First-principles data

crystal	symmetry	theory	remark	result
O₁₂WY₆	R3̄	AMSET without the carriers' screening of phonons (r2SCAN's bands fitted to HSE06's, with spin-orbit coupling)	-	polar optical phonon (POP) fraction of intrinsic electron scattering at 900 K 49 %; ratio of the maximum n-type power factor along the best axis to the worst-axis power factor at the same carrier concentration (AMSET, 900 K) 2.3; n-type PF_max at 900 K (AMSET, best axis) 0.3 μW/(cm K²); electron conductivity σ_n at 900 K (10¹⁹ electrons/cm³, AMSET) 0.00 S/cm; AMSET-calculated mobility at 900 K for an electron concentration of 10¹⁹ cm⁻³ 0.0 cm2/V·s
Cu₂Ge₃Y₂	Cmcm	DFT (r2SCAN)	-	phonon-limited resistivity at 300 K along the most conductive direction (r2SCAN, with any spin-orbit correction) 26.54 μΩ cm
CoMg₂Nb₂O₈	C2/c	r2SCAN+U	the magnetic order is undecided	highest magnetic moment on any atom 2.61 μB; spontaneous magnetization 0.24 T; FM stabilisation energy against the most favourable competing order 0.0 meV per magnetic atom
F₆MgPt	R3̄	DFT (r2SCAN)	-	atomic volume 12.2 Å³ per atom